First-principles data

gaseous AlH3(SMe2)⁺, doublet, cation of: (dimethyl sulfide)trihydridoaluminium by ωB97X-D3(BJ) -> ∠(H–Al–S)_max 115 °